Simulation summary

When an O atom (bonded to 4 In; to 3 In without the defect; 2.95 Å from the defect) at an O vacancy holding one H (charge +1; as H on metal; the missing O was bonded to 3 In; nearest metals In at 2.2 Å, In at 2.2 Å, In at 2.3 Å, In at 3.8 Å and In at 3.8 Å) in amorphous In$_2$O$_3$ (a-In$_2$O$_3$) is calculated with LAK on r2SCAN geometries (remark: such values missed their lab check; a learned potential made the glass), the quadrupole coupling C_Q of ¹⁷O is -3.40 MHz.
When an O atom (bonded to 2 In, 1 Ga and 1 Zn at 1.90 to 2.32 Å) in amorphous In-Ga-Zn oxide (In:Ga:Zn = 2:1:1) (defect-free, quenched sample 2) is calculated with LAK on r2SCAN geometries (remark: such values missed their lab check; a learned potential made the glass), the quadrupole coupling C_Q of ¹⁷O is -1.92 MHz.
We ran r2SCAN with semicore states on an O atom (bonded to 2 In, 1 Ga and 1 Zn at 1.98 to 2.26 Å) in amorphous 3:1:2 indium-gallium-zinc oxide (pristine structure from quench run 6) (remark: such values missed their lab check; a learned potential made the glass; the sign means little, as η is near 1) and found that its quadrupole coupling C_Q of ¹⁷O is -1.03 MHz.
We ran HSE06 on r2SCAN geometries on an O atom (bonded to 2 Ga and 1 Zn at 1.83 to 1.95 Å) in amorphous 1:2:1 indium-gallium-zinc oxide (pristine structure from quench run 2) (remark: such values missed their lab check; a learned potential made the glass) and found that its quadrupole coupling C_Q of ¹⁷O is 4.07 MHz.
We ran r2SCAN meta-GGA on an O atom (bonded to 1 In and 3 Zn at 1.92 to 2.24 Å) in amorphous InGaZnO$_4$ (a-InGaZnO$_4$) (pristine structure from quench run 1) (remark: such values missed their lab check; a learned potential made the glass) and found that its quadrupole coupling C_Q of ¹⁷O is -1.73 MHz and its field-gradient asymmetry η is 0.48.
We ran r2SCAN meta-GGA on an O atom (bonded to 2 In and 2 Zn; 3.71 Å from the defect) at interstitial H (charge -1; as H on metal; nearest metals Zn at 1.8 Å, In at 1.8 Å, In at 2.8 Å, Ga at 2.9 Å and In at 3.0 Å) in amorphous In-Ga-Zn oxide (In:Ga:Zn = 4:1:1) (remark: such values missed their lab check; a learned potential made the glass; usually not the lowest form at this charge) and found that its quadrupole coupling C_Q of ¹⁷O is 2.75 MHz and its field-gradient asymmetry η is 0.51.
When an O atom (bonded to 2 In and 2 Zn; 3.57 Å from the defect) at interstitial H (charge -1; as H on metal; nearest metals Ga at 1.6 Å, Ga at 2.4 Å, Zn at 2.4 Å, Zn at 2.9 Å and In at 3.2 Å) in amorphous 5:1:6 indium-gallium-zinc oxide is calculated with HSE06 on r2SCAN geometries (remark: such values missed their lab check; a learned potential made the glass; usually not the lowest form at this charge), the quadrupole coupling C_Q of ¹⁷O is -3.10 MHz.
We ran LAK on r2SCAN geometries on an O atom (bonded to 3 Ga at 1.87 to 2.00 Å) in amorphous Ga$_2$O$_3$ (a-Ga$_2$O$_3$) (pristine structure from quench run 1) (remark: such values missed their lab check; a learned potential made the glass) and found that its quadrupole coupling C_Q of ¹⁷O is 4.10 MHz.